{"compound": "Si-site Mo at the Σ11 symmetric tilt grain boundary with (113) boundary plane and [1-10] tilt axis in fluorite CoSi₂", "system": "preferred segregation site, areal solute density 1/0.94 nm⁻²", "method": "r²SCAN", "r_min(Mo–Co) measured from the solute [Å]": 2.32, "r_min(Mo–Si) measured from the solute [Å]": 2.57, "Bader partial charge of the Mo impurity atom [e]": 0.76, "Voronoi volume of the Mo solute [Å^3]": 14.3}